Ga2RuLa6 [P-62m] was studied in r²SCAN, where its La 5d partial density of states at the Fermi level per eV per La atom equals 0.92, its La 4f partial density of states at the Fermi level per eV per La atom equals 0.10, its Ru 4d partial density of states at the Fermi level per eV per Ru atom equals 0.54, its Ga 4s partial density of states at the Fermi level per eV per Ga atom equals 0.011 and its Ga 4p partial density of states at the Fermi level per eV per Ga atom equals 0.44.
Within r²SCAN, Sn2NiBaGe [I4mm] is found to have a Ba 5d partial density of states at the Fermi level per eV per Ba atom of 0.20, a Ni 3d partial density of states at the Fermi level per eV per Ni atom of 0.37, a Sn 5s partial density of states at the Fermi level per eV per Sn atom of 0.067, a Sn 5p partial density of states at the Fermi level per eV per Sn atom of 0.25, a Ge 4s partial density of states at the Fermi level per eV per Ge atom of 0.023 and a Ge 4p partial density of states at the Fermi level per eV per Ge atom of 0.40.
Within r²SCAN, Rh4La3P4 [Immm] is found to have a La 5d partial density of states at the Fermi level per eV per La atom of 0.46, a La 4f partial density of states at the Fermi level per eV per La atom of 0.061, a Rh 4d partial density of states at the Fermi level per eV per Rh atom of 0.37 and a P 3p partial density of states at the Fermi level per eV per P atom of 0.19.
Ce2Pd3Ge5 [Ibam] was studied in r²SCAN, where its Ce 5d partial density of states at the Fermi level per eV per Ce atom equals 0.33, its Ce 4f partial density of states at the Fermi level per eV per Ce atom equals 0.56, its Pd 4d partial density of states at the Fermi level per eV per Pd atom equals 0.23, its Ge 4s partial density of states at the Fermi level per eV per Ge atom equals 0.059 and its Ge 4p partial density of states at the Fermi level per eV per Ge atom equals 0.25.
Within r²SCAN, Ga3ZnY2 [P3m1] is found to have an Y 4d partial density of states at the Fermi level per eV per Y atom of 0.86, a Zn 3d partial density of states at the Fermi level per eV per Zn atom of 0.015, a Ga 4s partial density of states at the Fermi level per eV per Ga atom of 0.019 and a Ga 4p partial density of states at the Fermi level per eV per Ga atom of 0.26.
Ga2PtLaGe [I4mm] was studied in r²SCAN, where its La 5d partial density of states at the Fermi level per eV per La atom equals 0.35, its La 4f partial density of states at the Fermi level per eV per La atom equals 0.076, its Pt 5d partial density of states at the Fermi level per eV per Pt atom equals 0.13, its Ga 4s partial density of states at the Fermi level per eV per Ga atom equals 0.053, its Ga 4p partial density of states at the Fermi level per eV per Ga atom equals 0.20 and its Ge 4s partial density of states at the Fermi level per eV per Ge atom equals 0.019.
Within r²SCAN, Pt3GdBa4O12 [C2/m] is found to have a Ba 5d partial density of states at the Fermi level per eV per Ba atom of 0.057, a Gd 5d partial density of states at the Fermi level per eV per Gd atom of 0.020, a Gd 4f partial density of states at the Fermi level per eV per Gd atom of 0.071, a Pt 5d partial density of states at the Fermi level per eV per Pt atom of 0.97 and an O 2p partial density of states at the Fermi level per eV per O atom of 0.35.
Within r²SCAN, GaCuPd14 [Amm2] is found to have a Pd 4d partial density of states at the Fermi level per eV per Pd atom of 1.15, a Cu 3d partial density of states at the Fermi level per eV per Cu atom of 0.20, a Ga 4s partial density of states at the Fermi level per eV per Ga atom of 0.11 and a Ga 4p partial density of states at the Fermi level per eV per Ga atom of 0.18.
Al8TaSc3 [R3m] was studied in r²SCAN, where its Sc 3d partial density of states at the Fermi level per eV per Sc atom equals 0.72, its Ta 5d partial density of states at the Fermi level per eV per Ta atom equals 0.84 and its Al 3p partial density of states at the Fermi level per eV per Al atom equals 0.11.
Within r²SCAN, Al2Pd6Ge [P4_2/mnm] is found to have a Pd 4d partial density of states at the Fermi level per eV per Pd atom of 0.30, an Al 3p partial density of states at the Fermi level per eV per Al atom of 0.38, a Ge 4s partial density of states at the Fermi level per eV per Ge atom of 0.13 and a Ge 4p partial density of states at the Fermi level per eV per Ge atom of 0.41.
Within r²SCAN, Dy2Re3Si5 [P4/mnc] is found to have a Dy 5d partial density of states at the Fermi level per eV per Dy atom of 0.36, a Re 5d partial density of states at the Fermi level per eV per Re atom of 0.64 and a Si 3p partial density of states at the Fermi level per eV per Si atom of 0.13.
Within r2SCAN+rVV10, La4NTeSe2 [Cmcm] is found to have a La 5d partial density of states at the Fermi level per eV per La atom of 1.04, a La 4f partial density of states at the Fermi level per eV per La atom of 0.13, a N 2p partial density of states at the Fermi level per eV per N atom of 0.12, a Te 5s partial density of states at the Fermi level per eV per Te atom of 0.012, a Te 5p partial density of states at the Fermi level per eV per Te atom of 0.032 and a Se 4p partial density of states at the Fermi level per eV per Se atom of 0.069.
Au2CuGeSe4 [I-4] was studied in r²SCAN, where its Cu 3d partial density of states at the Fermi level per eV per Cu atom equals 0.63, its Au 5d partial density of states at the Fermi level per eV per Au atom equals 0.54, its Ge 4s partial density of states at the Fermi level per eV per Ge atom equals 0.014, its Ge 4p partial density of states at the Fermi level per eV per Ge atom equals 0.062 and its Se 4p partial density of states at the Fermi level per eV per Se atom equals 0.75.
Within r²SCAN, CrMo6W [P4/mmm] is found to have a W 5d partial density of states at the Fermi level per eV per W atom of 0.27, a Mo 4d partial density of states at the Fermi level per eV per Mo atom of 0.44 and a Cr 3d partial density of states at the Fermi level per eV per Cr atom of 0.57.
Within r²SCAN, RuMgSr2O6 [R-3] is found to have a Sr 4d partial density of states at the Fermi level per eV per Sr atom of 0.063, a Ru 4d partial density of states at the Fermi level per eV per Ru atom of 1.37 and an O 2p partial density of states at the Fermi level per eV per O atom of 0.35.
SnGa4Pt3Sr2 [P-4m2] was studied in r²SCAN, where its Sr 4d partial density of states at the Fermi level per eV per Sr atom equals 0.46, its Pt 5d partial density of states at the Fermi level per eV per Pt atom equals 0.29, its Ga 4s partial density of states at the Fermi level per eV per Ga atom equals 0.057, its Ga 4p partial density of states at the Fermi level per eV per Ga atom equals 0.49, its Sn 5s partial density of states at the Fermi level per eV per Sn atom equals 0.052 and its Sn 5p partial density of states at the Fermi level per eV per Sn atom equals 0.24.
AgSr2Ba5 [Pbam] was studied in r²SCAN, where its Ba 5d partial density of states at the Fermi level per eV per Ba atom equals 0.86, its Sr 4d partial density of states at the Fermi level per eV per Sr atom equals 0.69 and its Ag 4d partial density of states at the Fermi level per eV per Ag atom equals 0.025.
ScMgAgIn [F-43m] was studied in r²SCAN, where its Sc 3d partial density of states at the Fermi level per eV per Sc atom equals 0.75, its Ag 4d partial density of states at the Fermi level per eV per Ag atom equals 0.039, its In 5s partial density of states at the Fermi level per eV per In atom equals 0.014 and its In 5p partial density of states at the Fermi level per eV per In atom equals 0.28.
Within r²SCAN, CuTe [C2/m] is found to have a Cu 3d partial density of states at the Fermi level per eV per Cu atom of 0.27, a Te 5s partial density of states at the Fermi level per eV per Te atom of 0.014 and a Te 5p partial density of states at the Fermi level per eV per Te atom of 0.71.
Within r²SCAN, GaAgYLa [F-43m] is found to have a La 5d partial density of states at the Fermi level per eV per La atom of 1.05, a La 4f partial density of states at the Fermi level per eV per La atom of 0.066, an Y 4d partial density of states at the Fermi level per eV per Y atom of 1.04, an Ag 4d partial density of states at the Fermi level per eV per Ag atom of 0.092, a Ga 4s partial density of states at the Fermi level per eV per Ga atom of 0.021 and a Ga 4p partial density of states at the Fermi level per eV per Ga atom of 0.14.
AuLaSb [P6_3/mmc] was studied in r2SCAN+rVV10, where its La 5d partial density of states at the Fermi level per eV per La atom equals 0.046, its La 4f partial density of states at the Fermi level per eV per La atom equals 0.013, its Au 5d partial density of states at the Fermi level per eV per Au atom equals 0.004, its Sb 5s partial density of states at the Fermi level per eV per Sb atom equals 0.008 and its Sb 5p partial density of states at the Fermi level per eV per Sb atom equals 0.015.
CoTa3B7 [Cmcm] was studied in r²SCAN, where its Ta 5d partial density of states at the Fermi level per eV per Ta atom equals 0.52, its Co 3d partial density of states at the Fermi level per eV per Co atom equals 1.08 and its B 2p partial density of states at the Fermi level per eV per B atom equals 0.13.
Ni5Nd2B4 [C2/m] was studied in r²SCAN, where its Nd 5d partial density of states at the Fermi level per eV per Nd atom equals 0.48, its Ni 3d partial density of states at the Fermi level per eV per Ni atom equals 0.52 and its B 2p partial density of states at the Fermi level per eV per B atom equals 0.25.
Within r²SCAN, SnCoMg [P4/nmm] is found to have a Co 3d partial density of states at the Fermi level per eV per Co atom of 0.68, a Sn 5s partial density of states at the Fermi level per eV per Sn atom of 0.018 and a Sn 5p partial density of states at the Fermi level per eV per Sn atom of 0.36.